First-principles data

Crystal & Symmetry & Theory & Bulk modulus [GPa] \\
\hline
CuPd$_5$Se$_8$ & No. 216 & DFT-r2SCAN & 92 \\
TiZnAl & No. 74 & DFT-r2SCAN & 119 \\
FePtO$_2$ & No. 166 & r2SCAN+U & 200 \\
orthorhombic Li$_2$NiO$_2$ & - & r2SCAN+U & 109 \\
MnPd$_6$As & No. 123 & DFT-r2SCAN & 167 \\
BaGe3Se4 & Pm & r2SCAN+rVV10 & 33 \\
Zr$_4$CoCuAs$_2$ & No. 6 & DFT-r2SCAN & 141 \\
Sr2IrAu3Ga4 & P-4m2 & DFT-r2SCAN & 82 \\
La$_2$Sc$_2$CSb$_2$ & No. 139 & DFT-r2SCAN & 74 \\
terbium monobromide & No. 166 & r2SCAN+rVV10 & 29 \\
MoAl5 & P321 & DFT-r2SCAN & 133 \\
Cs1 O2 Sm1 & P6$_3$/mmc & DFT-r2SCAN & 81 \\
Na5CuO2Te & P4/mmm & DFT-r2SCAN & 36 \\
WFeGe & F-43m & DFT-r2SCAN & 235 \\
MgNbPt$_2$ & No. 123 & DFT-r2SCAN & 177 \\
NiSc$_2$SnO$_6$ & No. 146 & r2SCAN+U & 184 \\
MgRhSn & No. 189 & DFT-r2SCAN & 106 \\
Ca$_2$ScHfP$_4$ & No. 10 & DFT-r2SCAN & 81 \\
MgNbRu2 & Fm-3m & DFT-r2SCAN & 203 \\
LiCaBi & No. 62 & r2SCAN+rVV10 & 35 \\
Ba2RuO3 & Immm & DFT-r2SCAN & 97 \\
W$_2$CoRh$_5$ & No. 38 & DFT-r2SCAN & 295 \\
Mg$_4$NiPd & No. 123 & DFT-r2SCAN & 64 \\
GaGeS$_3$ & No. 12 & r2SCAN+rVV10 & 26 \\
MgHfRhZn & F-43m & DFT-r2SCAN & 130 \\
MgZr$_4$Ru$_5$ & No. 123 & DFT-r2SCAN & 172 \\
FeRhIr2 & I-4m2 & DFT-r2SCAN & 290 \\
Y2Al2Ge & Cmcm & DFT-r2SCAN & 80 \\
C8H12CdN8O4 & P21/c & r2SCAN+rVV10 & 24 \\
Hf$_2$TiN$_3$ & No. 71 & DFT-r2SCAN & 261 \\
Ca$_3$IrSi$_3$ & No. 63 & DFT-r2SCAN & 79 \\
La$_4$PdCu$_3$ & No. 25 & DFT-r2SCAN & 53 \\